Simulation summary

With HSE, we obtain for Ge replacing Sn (Ge$_{\mathrm{Sn}}$) in Sn$_2$ScBa$_3$O$_9$ (P$\bar{3}$m1) (1 out of 6) a DOS within ~0.4 eV of E$_F$ of 0.494 states/eV per atom.

Calculations on S substituting for C in Ti2C (Fd-3m) (25% S) with GGA-PBEsol yield a DOS within ~0.4 eV of E$_F$ of 0.821 states/eV per atom.

Calculations on a neutral Sb-site vacancy (V$_{\mathrm{Sb}}$) (next to 1 Au, 1 Co and 2 Sb) in AuCo$_3$Sb$_{12}$ (R$\bar{3}$) (supercell of 32 atoms) with HSE yield a DOS within ~0.4 eV of E$_F$ of 0.219 states/eV per atom.

Calculations on Ga replacing Zn (Ga$_{\mathrm{Zn}}$) in Zn$_2$CuPt$_9$ (P4/mmm) (1 out of 8) with GGA-PBEsol yield a DOS within ~0.4 eV of E$_F$ of 0.763 states/eV per atom.

Calculations on W3SiO8 (Immm) with r²SCAN yield a DOS within ~0.4 eV of E$_F$ of 0.294 states/eV per atom.

Calculations on Ga replacing Cu (Ga$_{\mathrm{Cu}}$) in CuCa$_2$O$_3$ (Immm) (1 out of 5) with GGA-PBEsol yield a DOS within ~0.4 eV of E$_F$ of 0.155 states/eV per atom.

With HSEsol, we obtain for Ir replacing Co (Ir$_{\mathrm{Co}}$) (6-fold site) in Co$_7$Hf$_4$Ge$_6$ (Im$\bar{3}$m) (1 out of 14) a DOS within ~0.4 eV of E$_F$ of 0.339 states/eV per atom.

With HSE, we obtain for PtHoSi (Pnma) a DOS within ~0.4 eV of E$_F$ of 0.328 states/eV per atom, a spin polarization near E$_F$ of -5.54 % and a maximum local spin moment of 4.042 μ_B.

With HSE, we obtain for Zn substituting for Ge in Mo4GaGeC2 (P-6m2) (1 in 4) a DOS within ~0.4 eV of E$_F$ of 0.408 states/eV per atom.

With MS0, we obtain for Ni$_4$LaSi (Cmmm) a DOS within ~0.4 eV of E$_F$ of 0.593 states/eV per atom.

With HSE, we obtain for Lu substituting for Mo (site 1 of 2) in MoN (P63/mmc) (1 in 16) a DOS within ~0.4 eV of E$_F$ of 0.292 states/eV per atom.

With HSEsol, we obtain for Hf replacing vanadium (Hf$_{\mathrm{V}}$) in corundum-type V$_2$O$_3$ (R$\bar{3}$c) (1 out of 16) (remark: doubtful: the cell isn't fully relaxed) a DOS within ~0.4 eV of E$_F$ of 0.058 states/eV per atom, a spin polarization near E$_F$ of 99.56 %, a total spin magnetic moment of the cell of 31 μ_B and a maximum local spin moment of 1.784 μ_B.

With GGA-PBEsol, we obtain for SnZrTe$_4$ (Imma) a DOS within ~0.4 eV of E$_F$ of 0.523 states/eV per atom, a Voigt–Reuss–Hill shear modulus of 9.87 GPa, a Young's modulus (Voigt–Reuss–Hill average) of 26.50 GPa, a Poisson's ratio (Voigt–Reuss–Hill average) of 0.343, a longitudinal sound speed in the polycrystalline material of 2.540 km s⁻¹ and a polycrystalline transverse sound velocity of 1.241 km s⁻¹.

With r²SCAN, we obtain for Se replacing S (Se$_{\mathrm{S}}$) (next to 2 Mn and 1 Ta) in a sheet of Mn$_2$TaS$_6$ (1 out of 18) a DOS within ~0.4 eV of E$_F$ of 0.287 states/eV per atom, a spin polarization near E$_F$ of -58.73 %, a total spin magnetic moment of the cell of 15.5 μ_B and a maximum local spin moment of 2.881 μ_B.

With r²SCAN, we obtain for Au replacing Pd (Au$_{\mathrm{Pd}}$) in Pd$_2$Pt$_9$Sb (P4/mmm) (1 out of 8) a DOS within ~0.4 eV of E$_F$ of 1.125 states/eV per atom.

Calculations on Ga replacing Zn (Ga$_{\mathrm{Zn}}$) (6-fold site) in Zn$_2$Ta (P6$_3$/mmc) (4.17% Ga doping) with r²SCAN (remark: doubtful: the average over energy may be far from the value at the Fermi level itself, and can even change the other way) yield a DOS within ~0.4 eV of E$_F$ of 0.458 states/eV per atom.